Computed values

- YPd3Au4 (I4/mmm): PBEsol volume per atom 16.9 Å^3/atom